Computed values

Compound	Space group	Method	Wavelength of the reflectance dip [nm]	Reflectivity at the bottom of the spectral dip [%]
rhombohedral Rh<sub>4</sub>Y<sub>3</sub>La	R-3m	r2SCAN meta-GGA	490	38
cubic VTa<sub>3</sub>Ba<sub>4</sub>O<sub>12</sub>	Im-3m	r²SCAN+U	590	4
BaAuBi2	Cmcm	r²SCAN+rVV10	510	41
orthorhombic Ga<sub>3</sub>AgCa<sub>4</sub>	Pmm2	r2SCAN meta-GGA	480	52